Simulation summary

With RPBE//rev-vdW-DF2, we obtain for the reaction Ru(C2H5)Cp(CO)2* + O* → Ru(CH3CH)Cp(CO)2* + OH* on Ru(0001) precovered with 7.5 O per nm² (1.59 nm² cell) (remark: an adsorbed state may be short-lived) an activation barrier from the separately adsorbed reactants of 1.36 eV.
With r2SCAN+rVV10//rev-vdW-DF2, we obtain for the reaction SiBr* + H* → HBr* + Si* on Si-terminated hexagonal MoSi2(10-11) (remark: the same calculation in rev-vdW-DF2 missed its lab check) an activation barrier from the separately adsorbed reactants of 2.02 eV.
Calculations on the reaction MoCp(CO)2(NO)* + O* → Mo(CO)2(NO)* + cyclo[CH(O)CHCHCHCH]* on Mo(111) with optB88-vdW//rev-vdW-DF2 (remark: the same calculation in rev-vdW-DF2 missed its lab check; only an estimate, as no saddle converged) yield an activation barrier from the separately adsorbed reactants of 2.30 eV.
Calculations on the reaction CH3CH* + O* → CH2CH* + OH* on the Cu(111) surface with optB88-vdW//rev-vdW-DF2 (remark: the same calculation in rev-vdW-DF2 missed its lab check) yield an activation barrier from the separately adsorbed reactants of 0.62 eV.
Calculations on the reaction Rh(acac)(CO)2* + O* → Rh(CH3C(O)CHC(CH2)O)(CO)2* + OH* on Rh(211) (acac: acetylacetonate) with rev-vdW-DF2 (remark: this method missed its lab check) yield an activation barrier from the separately adsorbed reactants of 1.36 eV.
With optB88-vdW//rev-vdW-DF2, we obtain for the Al(CH3)3 + ScCl3 → Al(CH3)3Cl + ScCl2 reaction with all species adsorbed on Al/Sc-terminated Al3Sc(111) (remark: the same calculation in rev-vdW-DF2 missed its lab check; only an estimate, as no saddle converged) an activation barrier from the separately adsorbed reactants of 1.08 eV.
Calculations on HCl* + O* → OH* + Cl* on tetragonal WSi2 (112), Si-terminated surface with optB88-vdW//rev-vdW-DF2 (remark: the same calculation in rev-vdW-DF2 missed its lab check; the surface itself rearranges; a lower minimum lies just before the saddle; the top lies below the separated reactants or products) yield an activation barrier from the separately adsorbed reactants of -0.03 eV.
With rev-vdW-DF2, we obtain for the surface reaction SiN(CH3)2* + H* → HN(CH3)2* + Si* on the Si-terminated CoSi2(111) surface (remark: this method missed its lab check) an activation barrier from the separately adsorbed reactants of 1.05 eV.
With RPBE//rev-vdW-DF2, we obtain for the reaction of adsorbed TiI4 with adsorbed AlI2 to give adsorbed AlI3 and adsorbed TiI3 on Al-terminated γ-TiAl(110) (remark: may include the slab's own magnetism; an adsorbed state has a lower form, perhaps behind a barrier; the path may rise further; a lower minimum lies just before the saddle; only an estimate, as no saddle converged; a reactant or product has no intact minimum; further bonds break past the saddle) an activation barrier from the separately adsorbed reactants of 0.32 eV.
Calculations on the elementary step NH3* + O* → NH2* + OH* on Al/Ni-terminated NiAl(110) with r2SCAN+rVV10//rev-vdW-DF2 (remark: the same calculation in rev-vdW-DF2 missed its lab check) yield an activation barrier from the separately adsorbed reactants of 0.84 eV.
Calculations on the reaction Ir(CH2CHCH2)3* + H* → Ir(CH2CHCH2)2* + CH3CHCH2* on Si-terminated IrSi(011) (axes b < a < c) with RPBE//rev-vdW-DF2 (remark: DFT didn't follow the whole path) yield an activation barrier from the separately adsorbed reactants of 1.06 eV.
Calculations on the reaction Cu(hfac)(vtms)* + H* → Cu(vtms)* + Hhfac* on Al-terminated θ-CuAl2(001) (Hhfac: hexafluoroacetylacetone (enol), hfac: hexafluoroacetylacetonate, vtms: vinyltrimethylsilane, SiC5H12) with r2SCAN+rVV10//rev-vdW-DF2 (remark: the same calculation in rev-vdW-DF2 missed its lab check; only an estimate, as no saddle converged) yield an activation barrier from the separately adsorbed reactants of 0.81 eV.
With optB88-vdW//rev-vdW-DF2, we obtain for *NH3 + *I → *NH2 + *HI over Si-terminated TiSi(210) (cell axes b < c < a) (remark: the same calculation in rev-vdW-DF2 missed its lab check; a lower minimum lies just before the saddle) an activation barrier from the separately adsorbed reactants of 1.67 eV.
With rev-vdW-DF2, we obtain for the Al(CH3)2 + TaCl5 → Al(CH3)2Cl + TaCl4 reaction with all species adsorbed on Al-terminated Al3Ta(110) (remark: this method missed its lab check) an activation barrier from the separately adsorbed reactants of 0.02 eV.
With rev-vdW-DF2, we obtain for the reaction Co(EtCp)* + H* → Co* + EtCpH* on Co(0001) (EtCpH: 1-ethylcyclopentadiene) (remark: this method missed its lab check; only an estimate, as no saddle converged) an activation barrier from the separately adsorbed reactants of 2.02 eV.
Calculations on the surface reaction NbCl2_ads + H_ads → NbCl_ads + HCl_ads on Si-terminated NbSi2(10-12) with optB88-vdW//rev-vdW-DF2 (remark: the same calculation in rev-vdW-DF2 missed its lab check; the surface itself rearranges) yield an activation barrier from the separately adsorbed reactants of 1.66 eV.